Simulation summary

- Ba2ZrTiO6 (barium zirconium titanium oxide) (space group P4mm, no. 99), Ta-for-Zr substitution (Ta(Zr)), on 1 of 4 sublattice sites: HSE06 hybrid DFT (remark: doubtful: it includes the strain energy of another functional's geometry) substitutional energy 2.36 eV
- intermetallic Co3PdNi2 (space group P-6m2, no. 187), (11-20) facet, t_film = 7.6 Å: HSE06 hybrid DFT (remark: doubtful: it includes the strain energy of another functional's geometry) γ_surf 0.96 J/m^2